Simulation summary

the aqueous Sc–O cleavage intermediate of Sc(OH)F(H2O)-OSc(OH)2(H2O) (cluster model for Sc2O3) with HCl as the attacking reagent (3 further explicit waters, etchant at 1 mol/L, its parts already together, a path on which the metal first binds the new group; at this point: with the bond whole and a new group other than water on the metal) was studied in B3LYP-D4/C-PCM, where its internuclear distance of the scissile Sc–O bond to the leaving group equals 2.105 angstrom, its Sc-Cl bond length (entering group) equals 2.527 angstrom and its bond angle between the newly attached and departing groups equals 168 deg.